Simulation summary

Crystal  Symmetry  Method  Incompressibility [GPa]
BaSr<sub>3</sub>S<sub>4</sub>  Cmmm  r2SCAN+rVV10  52
C<sub>12</sub>H<sub>14</sub>O<sub>4</sub>Zn  Cc  r2SCAN+rVV10  22